Crystal	System	Method	Remark	Result
pristine TiN(100)	reaction C4H7O* + H2 → butanal + H* at a full inhibitor layer of butanal (bound by butanal → C4H7O* + ½ H2; 5.6 per nm²), supercell area of 1.78 nm²	RPBE//r²SCAN+rVV10	r2SCAN+rVV10 missed its lab check on layers' densities and losses	activation barrier from the adsorbed state 0.72 eV; apparent barrier (transition state vs. separated reactants) 1.11 eV; reaction energy to the adsorbed products, relative to the separated reactants 0.89 eV; net reaction energy with reactants and products at infinite separation -0.27 eV; by-product desorption energy -1.16 eV
bare (110) face of molybdenum	reaction Ru(acac)2(CO)2 → C12H13O6Ru* + H* (by C-H scission; Ru(acac)2(CO)2 = bis(acetylacetonato)dicarbonylruthenium), supercell area of 1.54 nm²	r²SCAN+rVV10	this method missed its lab check on barriers; a lower path may exist; the adsorbed molecule has a nearly broken bond	activation barrier from the adsorbed state 0.48 eV
NH2-terminated α-cristobalite SiO2(101) (4.9 NH2/nm²)	reaction Mo(CO)6 → Mo(CO)5* + CO, supercell area of 1.63 nm²	optB88-vdW//r²SCAN+rVV10	r2SCAN+rVV10 missed its lab check on barriers; the slab has a lower form; the surface is metastable, as it has a lower form	activation barrier from the adsorbed state 1.05 eV; apparent barrier (transition state vs. separated reactants) 0.43 eV
bare amorphous HfO2 surface	reaction RuCp2 → Ru(C5H5)* + C5H5* (RuCp2 = bis(cyclopentadienyl)ruthenium), supercell area of 1.19 nm²	HSE06-D3(BJ)//r²SCAN+rVV10	r2SCAN+rVV10 missed its lab check on barriers; an approximate top, which may be no true saddle; one patch of a glass that a learned potential made	activation barrier from the adsorbed state 1.74 eV; apparent barrier (transition state vs. separated reactants) 0.45 eV
amorphous Si3N4 with 4.3×10¹⁴ cm⁻² NH2 and 4.3×10¹⁴ cm⁻² NH	reaction C4H11O3Si* + H2 → Si(nBu)(OH)3 + H* at a full inhibitor layer of butyltrihydroxysilane (bound by Si(nBu)(OH)3 + NH2* → SiC4H11O3* + NH3; 3.4 per nm²), supercell area of 1.16 nm²	HSE06-D3(BJ)//r²SCAN+rVV10	r2SCAN+rVV10 missed its lab check on layers' densities and losses; its edge-sharing tetrahedra may be unusually reactive; one patch of a glass that a learned potential made; the slab has a lower form	activation barrier from the adsorbed state 2.86 eV; apparent barrier (transition state vs. separated reactants) 2.81 eV; reaction energy to the adsorbed products, relative to the separated reactants 1.24 eV; net reaction energy with reactants and products at infinite separation 2.47 eV; by-product desorption energy 1.23 eV
Ru(0001), with a full layer of H in fcc hollows	reaction Hf(NEtMe)4 → C12H31HfN4* + H* (by C-H scission; Hf(NEtMe)4 = tetrakis(ethylmethylamido)hafnium), 1.01 nm² cell	optB88-vdW//r²SCAN+rVV10	r2SCAN+rVV10 missed its lab check on barriers; crowded by its periodic images	activation barrier from the adsorbed state 1.21 eV; apparent barrier (transition state vs. separated reactants) -0.21 eV
4H-SiC(0001), with one OH on each top Si atom	reaction Ru(dmbd)(CO)3 → Ru(dmbd)(CO)2* + CO (Ru(dmbd)(CO)3 = tricarbonyl(2,3-dimethylbutadiene)ruthenium), 0.98 nm² cell	r²SCAN+rVV10	this method missed its lab check on barriers; from a constrained structure, not a true saddle; on the hexagonally stacked one of this polytype's two terraces	activation barrier from the adsorbed state 2.04 eV; apparent barrier (transition state vs. separated reactants) 1.42 eV
Si0.5Ge0.5(100)-2×1 surface with one hydrogen atom bonded to each end of every dimer	reaction Si3H8 → SiH(SiH3)2* + H* (opening one of the surface's Si-Ge bonds), supercell area of 1.22 nm²	rev-vdW-DF2//r²SCAN+rVV10	r2SCAN+rVV10 missed its lab check on barriers; one random arrangement of the alloy	activation barrier from the adsorbed state 1.87 eV; apparent barrier (transition state vs. separated reactants) 1.42 eV